formula, space group, case, functional, remark, ionization potential [eV]
AsP, P3m1, "two-dimensional crystal, 4 monolayers", HSE06+D3(BJ), doubtful, 5.82